Computed values

At the r2SCAN level, Ni3ZnSi2 (P6/mmm) shows an enthalpy of formation of -0.41 eV atom⁻¹.